When the (001) surface of Cr3C [Pnma] (6.7 Å film) is calculated with DFT-PBEsol, the theoretical band gap Eg is 0.0 eV.
We ran PBEsol+U on Ar_{i}^0 in RaMnTeO6 [P312, no. 149] (supercell size: 27 atoms) and found that its total spin magnetic moment of the cell is 9.001 Bohr magnetons and its maximum spin magnetic moment on a single atom is 3.050 Bohr magnetons.
We ran DFT-PBEsol on As_{Se} (site 4 of 8) in Cd4HgZn3Se8 [P3m1, no. 156] (site fraction 1/24) (remark: doubtful) and found that its total spin magnetic moment of the cell is 0.385 Bohr magnetons and its maximum spin magnetic moment on a single atom is 0.086 Bohr magnetons.
When Hf5Si3 [P6_3/mcm, no. 193] is calculated with WC, the N(E) within ~0.4 eV of EF is 0.487 states/eV per atom.
When Si_{Au} in TiAu2 [I4/mmm, no. 139] (site fraction 1/18) is calculated with DFT (r2SCAN), the N(E) within ~0.4 eV of EF is 0.537 states/eV per atom, the degree of spin polarisation around EF is 31.35 %, the total spin magnetic moment of the cell is 5.97 Bohr magnetons and the maximum spin magnetic moment on a single atom is 0.820 Bohr magnetons.
When a HgGeSe(1 1 0) slab [Pmn2_1, no. 31] (9.9 Å thick film) is calculated with HSE12, the E_vac − E_CBM is 4.1 eV.
When a neutral Mg-on-Al antisite in MgRh2Al [P4/mmm] (32-atom cell) is calculated with DFT (r2SCAN), the average outward breathing displacement of the defect's nearest neighbours is 0.046 Å and the max. displacement of host atoms is 0.046 Å.
We ran hybrid DFT (HSE06) on a MnNiCu2(1 0 0) slab [I4/mmm, no. 139] (5.3 Å thick film) and found that its vacuum work function is 4.0 eV.
When an Ag4Zn(1 0 0) slab [C2/m, no. 12] (9.5 Å thick film) is calculated with AM05, the E_surf is 1.3 J m⁻².
We ran hybrid DFT (HSE06) on Ni_{Ag}^0 (site 7 of 8) in NiAg8In5 [Pm, no. 6] (28-atom supercell, elemental reference states) (remark: doubtful: it includes the strain energy of another functional's geometry) and found that its E_f is 0.3 eV.
When a neutral Pt-on-Si antisite in Ti5Pt5Ge3Si2 [Imm2] (30-atom cell) is calculated with DFT (r2SCAN) (remark: doubtful: the moment doesn't fit the electron count, so bands are partly filled on this k-mesh), the total spin magnetic moment of the cell is 1.555 Bohr magnetons and the maximum spin magnetic moment on a single atom is 0.267 Bohr magnetons.
When TiO2 [P6_222, no. 180] is calculated with revTPSS, the enthalpy of formation is -2.9 eV atom⁻¹. When TiO2 (orthorhombic) is measured, the formation enthalpy is -912 kJ/mol (293 K).
We ran DFT-PBEsol on As_{Sn} in Ca6Sn2NF [I4/mmm, no. 139] (site fraction 1/6) (remark: doubtful) and found that its total spin magnetic moment of the cell is 0.097 Bohr magnetons and its maximum spin magnetic moment on a single atom is 0.002 Bohr magnetons.
We ran MGGAC on a Sc3SnO(1 0 0) slab [P4/mbm, no. 127] (9.2 Å thick film) and found that its N(E) within ~0.2 eV of EF is 0.924 states/eV per atom.
When the (100) surface of CuIrS2 [P2/m] (11.8 Å film) is calculated with MVS, the E_vac − E_CBM is 2.8 eV.
We ran optB86b-vdW on KPbF2Br [Cmcm, no. 63] (remark: doubtful) and found that its hole effective mass (harmonic mean over directions) is 1.643 m₀.
When a neutral Ca-on-Pd antisite in CaPd4Au8 [C2/m] (26-atom cell, from the pure elements) is calculated with DFT (r2SCAN), the E_f is -0.8 eV.
We ran mTASK on a Hf2Zn2Ga(1 1 0) slab [Cmmm, no. 65] (12.0 Å thick film) and found that its N(E) within ~0.2 eV of EF is 0.631 states/eV per atom.
When Co3Si2 [C2/m, no. 12] is calculated with DFT (r2SCAN), the N(E) within ~0.4 eV of EF is 0.409 states/eV per atom.
We ran DFT-PBEsol on S_{Pd}^0 (6-fold site) in Pd3S4 [Fd-3m, no. 227] (supercell size: 56 atoms) and found that its N(E) within ~0.4 eV of EF is 0.457 states/eV per atom.
We ran DFT (r2SCAN) on NbNiAs [Pnma, no. 62] and found that its atomic volume is 14 Å3/atom.
We ran hybrid DFT (HSE06) on a Zr4Zn2S(0 1 0) slab [C2/m, no. 12] (9.4 Å thick film) and found that its vacuum work function is 3.3 eV.
When GaAlBSb3 [Imm2, no. 44] is calculated with HISS, the theoretical band gap Eg is 0.8 eV.
We ran BEEF-vdW on I_{Te} (site 2 of 3) in Hg3Zn2Te5 [F222, no. 22] (site fraction 1/15) (remark: doubtful: it includes the strain energy of another functional's geometry) and found that its substitution energy is 0.0 eV.
We ran MS1 on CrCo3 [Pm-3m] and found that its N(E) within ~0.4 eV of EF is 0.772 states/eV per atom, its degree of spin polarisation around EF is -19.42 % and its maximum spin magnetic moment on a single atom is 1.330 Bohr magnetons.
When Mg2B [P-3m1, no. 164] is calculated with r²SCAN+SOC, the N(E) within ~0.4 eV of EF is 0.280 states/eV per atom.
When Ta substituting for W in VWRhPt [Pmmm] (1 in 8) is calculated with DFT-PBEsol, the N(E) within ~0.4 eV of EF is 0.654 states/eV per atom.
When the (001) surface of SrPdSi [P213] (9.7 Å film) is calculated with PET-OMat-S (machine-learned potential), the E_surf is 0.8 J m⁻².
We ran DD-PBE0 on Ga_{Zn} in Ca5ZnO6 [C2/m, no. 12] (site fraction 1/4) and found that its theoretical largest gap near EF is 2.992 eV, its theoretical E_LUMO − E_HOMO is 1.969 eV, its total spin magnetic moment of the cell is 1 Bohr magnetons and its maximum spin magnetic moment on a single atom is 0.341 Bohr magnetons.
When a 2D slab of CdI2 [R-3m, no. 166] (1-layer-thick film) is calculated with DFT (LDA), the conduction-band effective mass is 0.45 m₀.
We ran DFT (r2SCAN) on TiSiC2 [P3m1, no. 156] and found that its atomic volume is 12 Å3/atom.
When Fe6Ga2B [P-62m, no. 189] is calculated with PET-OMat-S (machine-learned potential), the Hill-averaged shear modulus GH is 69.73 GPa, the E_VRH is 178.6 GPa, the c11 is 220.0 GPa, the c12 is 112.3 GPa, the c13 is 91.67 GPa and the c33 is 194.4 GPa.